Compound & Space group & Functional & Remark & Result \\
\hline
Li5Sr2Ag5 & Pmmm & r2SCAN meta-GGA & - & ε$_1$ at 633 nm -13; imaginary part of the dielectric function at 633 nm 6.3 \\
C$_{17}$H$_{13}$N & C2/c & r²SCAN+rVV10 & - & V/N 9 A^3/atom \\
Cs$_3$ErSc$_2$Te$_6$ & C2/m & HSE06 hybrid DFT & 4f levels left out & calculated smallest direct gap 2.28 eV; calculated band gap in the presence of spin-orbit coupling 1.36 eV; calculated smallest direct gap including spin–orbit coupling (SOC) 1.99 eV \\
Cu$_2$CoTi$_3$(PO$_4$)$_6$ & P1 & r²SCAN+U & - & hull distance 45 meV atom⁻¹; mass density 3.44 g/cm3 \\